Simulation summary

hybrid DFT (HSE06) gives the BaIrPdO6(11-20) surface (P312, #149) (5.2 Å thick film) a maximum local spin moment of 0.541 μ_B.
mBEEF gives the neutral point defect V_Sn in Sc2ZnSnN4 (Pm, #6) (calculated in a cell of 32 atoms) a maximum local spin moment of 0.564 μ_B.
DFT (r2SCAN) predicts that ZnVO3 (Cmcm) has a maximum local spin moment of 0.794 μ_B.
DFT (LDA) gives the (10-10) surface of Cs2ScCoBr6 (P-3m1) (6.6 Å film) a maximum local spin moment of 1.966 μ_B.